- BeAu2O4 in P4/nmm: r2SCAN+rVV10 net magnetization 0.00 μB/atom
- MgInSbTe in P42/m: r2SCAN+rVV10 net magnetization 0.00 μB/atom
- Rb2AgVTe4 in Fddd: r2SCAN+rVV10 net magnetization 0.00 μB/atom
- LiPa2TaO8 in P-42m: DFT (r2SCAN) net magnetization 0.00 μB/atom